[DFT (r2SCAN)] Zr at the Σ9 (111)/(-1-15)[1-10] asymmetric tilt grain boundary in fcc Cu, one solute atom per 1.00 nm² (remark: this method missed its lab check): segregation energy at the most stable site, relative to a substitutional site in bulk Cu (negative = favorable segregation) = -0.81 eV